crystal  space group  theory  K0 [GPa]
RuCu8  I4/mmm  DFT-PBEsol  182
CdHg2Se3  Cmc21  DFT-PBEsol  51
CrMn2Si  P4/mmm  MACE-MPA-0 (machine-learned potential)  170
ordered NbRhAs0.5P0.5  P21/m  PET-MAD-S 1.6 (machine-learned potential)  208
SrBa2NSb  P4/mmm  PET-OMat-S (machine-learned potential)  40
RbH2SeI  Pmma  DFT-PBEsol  7
H8N2IBr  P4mm  rev-vdW-DF2  13
Hf2Ti2BiSb  I4mm  SevenNet-0 (machine-learned potential)  113